Calculated properties

A sheet of SnS2 (+3% biaxial strain in its plane) was studied in PET-OMat-S+D3(BJ) (machine-learned potential), where its min. optical phonon freq. at Γ (imag. as negative) equals 187.8 cm-1.

silver iodide-IV was studied in PBE+D3(BJ), where its min. optical phonon freq. at Γ (imag. as negative) equals 37.41 cm-1.

Within r²SCAN, In2GaSb3 (space group Imm2) is found to have a min. optical phonon freq. at Γ (imag. as negative) of 43.13 cm-1.

MgCdSSe (space group P3m1) (+2.4% biaxial strain in the (10-10) plane) was studied in GGA-PBE, where its min. optical phonon freq. at Γ (imag. as negative) equals 59.60 cm-1.

rutile-type zirconia (space group P42/mnm, tetragonal) ((001) biaxial strain, ε = +3.6%) was studied in GGA-PBEsol, where its min. optical phonon freq. at Γ (imag. as negative) equals 120.7 cm-1.

Within GGA-PBE, a 2D sheet of molybdenum ditelluride is found to have a min. optical phonon freq. at Γ (imag. as negative) of 111.5 cm-1.

Hg2Zn2SSe3 (space group Pm, monoclinic) was studied in Stillinger-Weber (force field), where its min. optical phonon freq. at Γ (imag. as negative) equals 55.24 cm-1.

AuCu3-type ThSn3 ((001) biaxial strain, ε = -3%) was studied in PET-MAD-S 1.6 (machine-learned potential), where its min. optical phonon freq. at Γ (imag. as negative) equals 53.48 cm-1.

ordered PbS0.75Se0.25 (space group R-3m, rhombohedral) (under uniaxial strain of -2.4% in the [0001] direction, other dimensions fixed) was studied in PET-MAD-S 1.6 (machine-learned potential), where its min. optical phonon freq. at Γ (imag. as negative) equals 36.97 cm-1.

Within MACE-MPA-0 (machine-learned potential), a sheet of BiSbSeTe2 (+1.6% uniaxial strain in its plane, at right angles to a shortest lattice vector) is found to have a min. optical phonon freq. at Γ (imag. as negative) of 38.12 cm-1.

Within SevenNet-0 (machine-learned potential), Pb2HfTiO6 (space group P4mm) is found to have a min. optical phonon freq. at Γ (imag. as negative) of 35.88 cm-1.

Within MACE-MPA-0+D3(BJ) (machine-learned potential), SnCdGe2N4 (space group Cm) is found to have a min. optical phonon freq. at Γ (imag. as negative) of -74.68 cm-1.

Within GFN1-xTB (tight binding), Sn3Ge2Si (space group P3m1) is found to have a min. optical phonon freq. at Γ (imag. as negative) of 27.79 cm-1.

Within GGA-PBEsol, reidite (zirconium silicate) (space group I41/a, tetragonal) ((100) biaxial strain, ε = +2%) is found to have a min. optical phonon freq. at Γ (imag. as negative) of 185.4 cm-1, an average high-frequency dielectric constant of 4.610 and a n∞ (orientational average) of 2.147. In the lab, unstrained ZrSiO4 (phase not stated) shows an electronic permittivity of 3.8 (refractive index squared). In the lab, unstrained ZrSiO4 (zircon) shows a refractive index of 1.923 (at 589 nm, birefringent).

Li2BiNbO6 (space group R-3) was studied in GGA-PBE, where its min. optical phonon freq. at Γ (imag. as negative) equals 116.2 cm-1.

ZnZrCSe (space group P3m1, trigonal) was studied in PET-OMAD-S+D3(BJ) (machine-learned potential), where its min. optical phonon freq. at Γ (imag. as negative) equals -94.24 cm-1.